Simulation summary

CH₃I* → CH₃* + I* on the Sc/Si-terminated ScSi(010) surface (lattice constants c < a < b) | rev-vdW-DF2 | transition-state C–I bond length for the bond being broken 2.49 Å | ν‡ (magnitude of the imaginary frequency, fixed slab) 96 1/cm | q_ads(TS), net Bader charge -0.54 e | ZPE correction to the forward barrier -0.06 eV
the reaction CH3CH2I* → C2H5* + I* on Mo(110) precovered with 8.9 Cl per nm², 1.12 nm² cell | rev-vdW-DF2 (remark: the barrier may be too high, as the path starts above the reactants' lowest state; the saddle is mainly another motion than the bond's breaking) | transition-state C–I bond length for the bond being broken 3.49 Å | ν‡ (magnitude of the imaginary frequency, fixed slab) 124 1/cm | q_ads(TS), net Bader charge -0.28 e | ZPE correction to the forward barrier -0.08 eV